DFT results

## hcp aluminium
r²SCAN+rVV10 results
elastic Debye temperature: 439.3 K
experimental value: Al (Fm-3m): Debye temperature = 385 K (calorimetric, fit at T near theta/2)